Calculations on (N2O)(CF4)2(PF5)5 (R3m) with r2SCAN+rVV10 yield a net magnetic moment μ of 0.00 μ_B/atom.
Calculations on Al₂₆UB₅₄ (No. 191) with DFT (r2SCAN) yield a V/N of 8.7 Å^3/atom.
Calculations on PtSb2(PO4)2(P2O7)2 (R-3) with G0W0@r2SCAN yield a calculated G0W0 band gap of 3.85 eV.
With DFT (r2SCAN), we obtain for Be₆Mo₆WB₈ (No. 176) an incompressibility of 273 GPa.
Calculations on Ga₄PtKGe₂ (No. 123) with r2SCAN+rVV10 yield an incompressibility of 73 GPa.
Calculations on BeMn₁₆Ca₇As₁₆ (110) (No. 8) with DFT (r2SCAN) yield a surface energy γ of 0.99 J/m^2.
With r2SCAN+rVV10, we obtain for Bi₈Ag₇As₉ (No. 6) a V/N of 24.3 Å^3/atom.
With DFT (r2SCAN), we obtain for Ir₃TbB₂ (No. 191) a calculated density of 15.67 g/cm^3, a decomposition energy (negative if stable) of 8 meV per atom and a DOS at the Fermi level of 0.28 per eV per atom.
Calculations on antiperovskite AlLa₃C (100) with r2SCAN+rVV10 yield a surface energy γ of 0.86 J/m^2.
With hybrid DFT (HSE06), we obtain for Mg2SnIrSbO8 (C2) an E_f of -1.76 eV atom⁻¹.
With G0W0@r2SCAN, we obtain for GaHgLiF₆ (No. 163) a calculated G0W0 band gap of 6.53 eV.
Calculations on Cu2Zn2Ge (P-3m1) with DFT-PBEsol yield a calculated density of 7.70 g/cm^3, a decomposition energy (negative if stable) of 86 meV per atom and a DOS at the Fermi level of 0.25 per eV per atom.
With DFT (r2SCAN), we obtain for TaSbO5 (Cc) a V/N of 11.8 Å^3/atom.
Calculations on ordered Mg₀.₅Hg₀.₅S (No. 115) with DD-r2SCANH with spin-orbit coupling yield a calculated band-gap energy of 1.70 eV.
With DFT (r2SCAN), we obtain for Ga₂Hg₅Se₈ (110) (No. 119) a surface energy γ of 0.26 J/m^2.
With DFT (r2SCAN), we obtain for AlBeTlO₄ (No. 62) an E_f of -2.29 eV atom⁻¹.